DFT results

P21/c-HfO2, in-plane cell vectors of the polar phase's (101) plane scaled by +1% biaxial strain, own orientation of lowest energy by r2SCAN+rVV10 (remark: not checked against measurements; the monoclinic phase is strongly distorted) -> smallest pseudocubic lattice constant 5.069 Å, b_pc (a_pc ≤ b_pc ≤ c_pc) 5.122 Å, longest cell edge in the pseudocubic setting 5.527 Å